r²SCAN gives H at the Σ7(321)[$\bar{1}$11] symmetric tilt GB in fcc Ir (at interstitial sites, 1.21 atoms nm⁻² of solute) a shortest hydrogen-iridium distance of 1.73 angstrom, a Bader charge on the hydrogen solute of -0.04 e and a grain boundary expansion relative to the clean boundary, measured along the boundary normal of 0.03 angstrom.